DFT results

According to rev-vdW-DF2//r²SCAN+rVV10, the reaction Al(CH3)3(g) → Al(CH3)2* + CH3* (dissociative adsorption; Al(CH3)2 goes to the N atom and CH3 to the Al atom) at two top atoms that face each other across a trough (bare Al and bare N) on clean AlN(10-10) (1.23 nm² cell) (remark: not checked against measurements) has an adsorption energy before reaction, E(adsorbed) − E(separated) of -2.71 eV and an energy of reaction, from isolated reactants to product of -3.03 eV.

At the r2SCAN level, Al on Hf's site next to W on Hf's site in monoclinic HfO2 [P21/c] (in its lowest form at each charge) (remark: not checked against measurements) shows an Ω_rel at q = 0 of -8.6 Å³.

At the transition-state theory on r²SCAN+rVV10 level, the etch step (*Ge)2(*GeH)Ge(OCH3) + H2O(g) → (*Ge)2Ge(OCH3)(OH) + *GeH2 (H2O breaking the Ge-Ge dimer bond) on H-Ge(100) surface (2×1, 1 H on each dimer atom) (simulation cell of 1.28 nm²) (remark: this method missed its lab check on barriers) shows a log₁₀[r(1 Torr, 25 °C)/s⁻¹] for reaction from the gas phase (r per free site) of -12.1, a log₁₀[r(1 Torr, 250 °C)/s⁻¹] for reaction from the gas phase (r per free site) of -5.7, a log₁₀[r(1 Torr, 600 °C)/s⁻¹] for reaction from the gas phase (r per free site) of -2.1, a decadic logarithm of the barrier-crossing rate constant in s⁻¹ from the adsorbed state at 25 °C of -9.1, a decadic logarithm of the barrier-crossing rate constant in s⁻¹ from the adsorbed state at 250 °C of 0.0 and a decadic logarithm of the barrier-crossing rate constant in s⁻¹ from the adsorbed state at 600 °C of 4.8.

At the r²SCAN+rVV10 level, CoCp2 adsorbed on bare Ta(110) (coverage 0.81 × 10¹⁴ cm⁻², molecular state) (remark: this method missed its lab check; partly dissociated, with a bond stretched by over 18%; at best metastable, as a reacted form is lower in r2SCAN+rVV10) shows an E_slab+ads − E_slab − E_ads,free of -5.71 eV.

According to r²SCAN+rVV10//rev-vdW-DF2, SiH3 on the Si-terminated tetragonal MoSi2(112) surface at an initial F coverage of 16.9 atoms/nm² (in-plane cell area 1.24 nm²) (remark: the same calculation in rev-vdW-DF2 missed its lab check on clean surfaces; the surface itself rearranges; the layer rearranges into a higher form than its reference, and a lower one may exist; the layer has a lower arrangement that the search missed; may include a further rebuilding of the surface) has an energy of formation from SiH4(g) and H2(g) of 0.28 eV and an adsorption energy penalty vs. the clean surface (positive = weaker binding) of 1.13 eV.

At the r²SCAN+rVV10 level, a freestanding Hf0.5Zr0.5O2 membrane with (010) faces and 6 cation layers, derived from the antipolar orthorhombic Pbca polymorph (Miller indices referred to a 10.0 × 5.2 × 5.1 Å cell, alternating Hf and Zr planes, 2 O each replaced by 2 F per surface per 51 Å² cell) (remark: not checked against measurements; the k-mesh can miss a band edge) shows an EA (bulk band edge, higher-vacuum-level surface) of 3.93 eV and an EA (bulk band edge, lower-vacuum-level surface) of 3.76 eV.

According to rev-vdW-DF2, the surface reaction PF3_ads → PF2_ads + F_ads on CoSi2(110), Co/Si termination (remark: this method missed its lab check) has an activation energy from the adsorbed reactant of 0.87 eV and an apparent activation barrier, referenced to the gas-phase reactant of -0.58 eV.

At the PBEsol on r²SCAN+rVV10 geometries level, a freestanding ZrO2 membrane with (001) faces and 6 cation layers, derived from the antipolar orthorhombic Pbca polymorph (indexing cell: 10.1 × 5.3 × 5.1 Å, surfaces: bare, defects per 53 Å² cell: 2 Gd_Zr and 1 V_O, dopant position: second cation layer) (remark: the same calculation in r2SCAN+rVV10 missed its lab check; the doped film is only metastable with the dopants in the middle; includes a rearrangement of a face with the dopants in the middle) shows a dopant segregation energy relative to the middle of the slab (negative = favorable) of -0.639 eV per Gd.

At the r2SCAN level, Cd on Y's site in YAl3N4 [Cm] (an ordered alloy) (remark: this charge state isn't settled) shows a cadmium Bader net charge at a total defect charge of +3 of 0.93 e, a cadmium Bader net charge at a total defect charge of +2 of 0.82 e, a cadmium Bader net charge at a total defect charge of 0 of 0.93 e and a cadmium Bader net charge at a total defect charge of -1 of 0.91 e.

According to PBE0-D3(BJ)/SMD//B3LYP-D4, the aqueous oxidation of the Si-Si bond of Si(OH)-Si at a corner of a ten-atom cage cut from silicon and capped with H, as on a (111) face (a cluster model of silicon) by peracetic acid with HF (3 further explicit waters, etchant at 1 mol/L, its parts already together, multistep oxidation) (remark: this method missed its lab check) has a Gibbs free energy of the reactant complex relative to the separated reactants at 25 °C of 10.1 kJ mol⁻¹, a free energy of TS1 with respect to the isolated reactants at 25 °C (Si–O formation with 2 H transfers) of 75.4 kJ mol⁻¹, a G(adduct intermediate) − G(separated reactants) at 25 °C of 63.7 kJ mol⁻¹, a Gibbs free energy of TS2 (Si–O bond formation, Si–Si and O–O bond cleavage) relative to the separated reactants at 25 °C of 76.9 kJ mol⁻¹ and a relative free energy of the product complex (PC) at 25 °C, with the sum of the isolated reactants set to zero of -466.8 kJ mol⁻¹.

At the TASK on r²SCAN geometries level, F-43m GaAs with [Zr_Ga] = 1.4×10²¹ cm⁻³ (6.25% of Ga sites) (regularly spaced neutral dopants, constrained to the pristine r2SCAN cell, no SO coupling) (remark: not checked against measurements) shows a band-center energy of the second-lowest Zr d level in the minority-spin conduction band, referenced to the VBM of 4.75 eV, a second-lowest minority-spin Zr d conduction-band level, bottom above the VBM of 4.06 eV, an E_top of the second-lowest minority-spin Zr-d resonance in the conduction band, relative to the valence-band maximum of 5.18 eV, an electron occupancy of the next-to-lowest minority-spin Zr d level lying in the conduction band of 0.0 % and a zirconium fraction of the second-lowest minority-spin Zr d-derived level in the conduction band of 33 %.

According to r²SCAN + T-matrix, As at the N position in c-BN (defect charge of +2) (remark: not checked against measurements; the defect's scattering is probably a little low; a charged defect's resonance can depend on the cell's size; rough, as its electronic state depends on the k-points; the force constants are rough) has a lowest resonance frequency of phonon scattering from scattering phase shifts, sharp and broad resonances alike of 6.6 THz.